Q: What does transition-state theory on rev-vdW-DF2//r2SCAN+rVV10 give for the reaction MoCl5 → MoCl4* + Cl* at a full inhibitor layer of methanethiol (bound by MeSH → CH3S* + ½ H2; 7.8 per nm²), less one molecule per cell, on bare (110) face of molybdenum (1.54 nm² periodic slab, gas held at 10 Pa) (remark: not checked against measurements; each molecule is taken to wait as the bound ion; from a constrained structure, not a true saddle; the inhibitors move aside, over an unknown barrier; with estimated vibrations)?
A: The log10 of the reverse rate constant in s⁻¹ (400 °C) is 10.8.

Q: What does r²SCAN give for P42/nmc tetragonal Hf₀.₅Zr₀.₅O₂, Gd on 6.25% of cation sites, compensating O vacancies on 1.56% of O sites (Hf₁₅Zr₁₅Gd₂O₆₃ SQS supercell, one configuration, matched to the polar phase's (111) plane at -1% biaxial strain, own lowest-energy orientation) (remark: the same calculation in r2SCAN+rVV10 missed its lab check; the tetragonal cell is distorted, and is tetragonal only on average; functionals disagree widely)?
A: The mean static permittivity (at fixed strain) is 87.9, the static permittivity normal to the film (at fixed strain, with its fourfold axis at about 55° to the film's normal) is 85.0, the lowest principal static permittivity (at fixed strain) is 22.7, the middle principal static permittivity (at fixed strain) is 38.6 and the highest principal static permittivity (at fixed strain) is 202.4.

Q: What does r2SCAN+rVV10 give for Ge(100)-(2×1), with one Cl on each dimer atom (remark: a thin slab's edges, which may be those of its other face)?
A: The valence band maximum relative to the vacuum level is -6.38 eV and the conduction band minimum relative to the vacuum level is -5.10 eV.

Q: What does r2SCAN on HSE06 geometries give for an aluminum-on-zirconium substitution in monoclinic HfZrO₄ (space group No. 7) (polar orthorhombic phase, Hf and Zr in alternate (001) planes, charge 0, spin 1/2, about C1 symmetry, nucleus: O with 1 Al at 1.99 Å, 1 Zr at 2.04 Å and 1 Hf at 2.15 Å, 2.45 Å from the atom with the most spin) (remark: a lower, rearranged state exists)?
A: The quadrupole coupling eQVzz/h of ¹⁷O is -1.61 MHz and the net spin on the atom (in its Voronoi cell) is 0.139 electrons.

Q: What does RPBE give for W3 cluster on Ir(111) (most stable configuration found, no reaction with the surface) (remark: the same calculation in r2SCAN+rVV10 missed its lab check)?
A: The binding energy per atom against isolated adatoms (positive if bound) is 0.21 eV, the energy to detach one atom as an isolated adatom is 0.95 eV, the energy per atom relative to the bulk metal is 1.31 eV and the binding energy per atom against free atoms (positive if bound) is 6.34 eV.

Q: What does HSE06//r2SCAN+rVV10 give for hydroxylated wurtzite ZnO(0001) (5.6 bridging OH/nm²) with 3.7 OH/nm² exchanged for F (cell area 1.08 nm²) (remark: the polar slab has an unscreened field)?
A: The shift of the vacuum level from the unmodified surface (against the potential deep in the slab) is 1.77 eV.

Task: estimate the RPBE on rescaled rev-vdW-DF2 geometries result for one Cl-for-Si substitution 1.5 Å deep in IrSi(011) with Si termination (c > a > b cell setting) (remark: the same calculation in rev-vdW-DF2 missed its lab check on pure metals; metastable, as the impurity lies over 1 eV lower away from the site; reference state: a whole plane shifted sideways, so it may depend on the slab's size).
Answer: segregation energy (from the like site 4.5 Å deep, negative if this site is favored) -0.11 eV

Task: estimate the rev-vdW-DF2//r2SCAN+rVV10 result for the reaction O-H* + Ru(EtCp)(NC4H4) → O-Ru(EtCp)* + pyrrole (Ru(EtCp)(NC4H4) = (ethylcyclopentadienyl)(pyrrolyl)ruthenium) at a full inhibitor layer of acetic acid (bound by AcOH + OH* → C2H3O2* + H2O; 3.4 per nm²) on amorphous SiO2 with 4.1 OH per nm² (1.45 nm² cell) (remark: not checked against measurements; from a constrained structure, not a true saddle; one patch of a glass that a learned potential made; the slab has a lower form).
Answer: transition-state energy (relative to the separated reactants) 1.73 eV, activation barrier (from the adsorbed state) 2.36 eV and shift of the transition-state energy by the inhibitor (inhibited less uninhibited surface, each at its best site) 2.14 eV

Q: What does PBE0-D3(BJ) give for the gas-phase reaction W(OMe)6 + H2O → W(OH)(OMe)5 + MeOH (remark: not checked against measurements; the barrier from the reactants' complex may be much higher)?
A: The activation enthalpy at 298 K (one step, from separated reactants) is 57.0 kJ/mol and the activation entropy at 298 K and 1 bar (one step, from separated reactants) is -189 J/(mol K).

Task: estimate the r2SCAN+rVV10//rev-vdW-DF2 result for Hf/N-terminated HfN(100) with adsorbed CNH (remark: the same calculation in rev-vdW-DF2 missed its lab check; the program warned about an electronic state).
Answer: formation energy (against CH4(g), NH3(g) and H2(g)) 1.86 eV

Task: estimate the HSE06 on r2SCAN+rVV10 geometries result for a free-standing (210) slab of antipolar orthorhombic (Pbca) HfO₂ with 3 cation layers (pristine surface, indexed using lattice parameters 10.0, 5.2 and 5.0 Å) (remark: not checked against measurements).
Answer: energy of the crystal that it was cut from relative to the bulk monoclinic (P21/c) phase 57.8 meV per cation

Task: estimate the rev-vdW-DF2 result for CH₂C(C)CH* → CH₂C(C)C* + H* on Ru(0001) (remark: this method missed its lab check).
Answer: activation barrier from the adsorbed reactant 0.74 eV

Q: What does r2SCAN+rVV10 give for the reaction ZnEt2 → ZnEt* + Et* (dissociative adsorption) on bare TiN(100) (1.16 nm² cell) (remark: not checked against measurements)?
A: The adsorption energy before reaction (negative if bound) is -1.27 eV and the reaction energy (from the separated reactants to the product) is -0.72 eV.

Task: estimate the HSE06 on r2SCAN+rVV10 geometries result for non-polar orthorhombic (Pbcn) HfO2 with Al on 6.25% of the cation sites and compensating vacancies on 1.56% of the O sites (clamped to the polar phase's (111) plane at +2% biaxial strain, in its own lowest orientation, one quasi-random Hf30Al2O63 cell) (remark: not checked against measurements).
Answer: calculated band gap (counting any defect levels) 5.69 eV

Task: estimate the r2SCAN+rVV10 result for a shorted metal-ferroelectric-metal structure of Pca2_1 Hf₀.₅Zr₀.₅O₂(001) with W(110) as top and bottom electrodes (8 cation planes thick, ordered alloy, bcc W strained to fit the film, abrupt single-domain model, polarization counted from cubic fluorite, with 1/2 N added for each outermost cation at its top interface, polarized away from the top interface, at the interface that the polarization points toward) (remark: not checked against measurements).
Answer: distance from the film's outermost cations to the electrode's first plane 2.56 Å, buckling of the electrode's first plane 0.34 Å, Bader charge of the nearer half of the electrode -0.04 e/nm², mean Bader charge of the film's outermost O -1.26 e and greatest height of the film's O beyond its outermost cations 0.91 Å

Task: estimate the r2SCAN-D4/SMD//B3LYP-D4 result for Si–O bond cleavage by aqueous F⁻ in the low-k organosilicate cluster model Si(CH₃)₃-OH (3 additional explicit water molecules, 1 M etchant, associative mechanism) (remark: this method missed its lab check).
Answer: Gibbs energy barrier at 25 °C (largest rise from the reactants or any minimum reached first) 89.2 kJ/mol and log10 of the Eyring rate per bond in s⁻¹ (25 °C, 1 mol/L of etchant) -2.8

Q: What does rev-vdW-DF2//r2SCAN+rVV10 give for the reaction SiMe3(NHSiMe3) → hmds* + H* (by N-H scission; SiMe3(NHSiMe3) = hexamethyldisilazane) on bare (110) face of tungsten (supercell area of 1.13 nm²) (remark: r2SCAN+rVV10 missed its lab check on barriers)?
A: The activation barrier (from the adsorbed state) is 0.67 eV and the transition-state energy (relative to the separated reactants) is -0.07 eV.

Q: What does LAK on r2SCAN geometries give for an O atom (bonded to 1 Ga and 3 Zn; 3.32 Å from the defect) at an O vacancy (charge 0; the missing O was bonded to 1 Ga and 2 Zn; nearest metals Zn at 1.3 Å, Ga at 1.8 Å, Zn at 2.8 Å, Ga at 3.0 Å and Zn at 3.1 Å) in non-crystalline Ga-Zn oxide of metal composition Ga:Zn = 2:1 (remark: such values missed their lab check; a learned potential made the glass; includes a lasting rearrangement of the glass)?
A: The quadrupole coupling C_Q of ¹⁷O is 1.39 MHz.

Task: estimate the rev-vdW-DF2 result for the reaction CH3CH2OH* → CH3CHOH* + H* on Rh(111).
Answer: C-H distance in the transition state (breaking bond) 1.54 Å, magnitude of the transition state's imaginary frequency (rigid slab) 813 cm-1, net Bader charge on the adsorbate in the transition state 0.08 e and zero-point correction to the forward barrier -0.18 eV

Q: What does ωB97M-V//r2SCAN+rVV10 give for the ligand transfer O* + BBr3 → O-BBr2* + Br*, which hands Br to a top Ga atom (originally bonded to 3 O) on bare (010) face of beta-phase Ga₂O₃ (cell area 1.37 nm²) (remark: not checked against measurements; the surface is metastable, as it has a lower form)?
A: The adsorption energy before reaction (negative if bound) is -2.79 eV, the reaction energy (from the separated reactants to the product) is -4.72 eV and the reaction energy (from the separated reactants to the product, at the best site found) is -4.74 eV.

Q: What does binary-encounter-Bethe (BEB) theory on Hartree-Fock orbitals with an ωB97M-V threshold give for gaseous CoCl2(PMe3) (name: dichloro(trimethylphosphine)cobalt) (remark: not checked against measurements; its ionization threshold is unsure; Hartree-Fock's electronic state may differ from DFT's)?
A: The total electron-impact ionization cross section at 70 eV is 20.4 Å², the total electron-impact ionization cross section at 100 eV is 19.9 Å², the total electron-impact ionization cross section at 200 eV is 15.9 Å², the total electron-impact ionization cross section at 500 eV is 9.48 Å² and the total electron-impact ionization cross section at 1000 eV is 5.80 Å².

Task: estimate the LAK + Boltzmann transport with a constant mean free path result for orthorhombic BaPdAs₂ (space group No. 63) (DFT-r2SCAN optimised structure, c0 < a0 < b0) (remark: the same calculation in r2SCAN missed its lab check; may not be converged; so anisotropic that a polycrystal's value can lie far from the mean).
Answer: apparent carrier density from the size of the mean Hall coefficient at 295 K 2.02 ×10²² cm⁻³ and Hall mobility at 295 K per nm of mean free path 1.30 cm²/(V s)

Task: estimate the r2SCAN+rVV10 result for polar orthorhombic Hf₀.₅Zr₀.₅O₂ (space group 29) with cation-site Zn at 3.12% and compensating O vacancies on 1.56% of the O sublattice ((001) growth plane, +2% biaxial strain, disorder represented by a single quasi-random Zr₁₆Hf₁₅ZnO₆₃ supercell).
Answer: volume per cation site 34.48 Å³, mean polar displacement of the anions from their fluorite sites 0.248 Å and mean in-plane stress (positive if tensile) 7.9 GPa

Task: estimate the r2SCAN+rVV10//rev-vdW-DF2 result for the reaction 7 CoSi(s) + Co(Me-amd)2(g) → 4 Co2Si(s) + Si3N4(s) + 7/2 C(s) + 9/2 CH4(g) (Me-amd: N,N'-dimethylacetamidinate) (remark: this method missed its lab check, putting depositions too far uphill).
Answer: electronic reaction energy -10.22 eV, reaction free energy with each gas at 1 bar (200 °C) -11.94 eV, reaction free energy with each gas at 1 bar (300 °C) -12.22 eV and reaction free energy with each gas at 1 bar (400 °C) -12.49 eV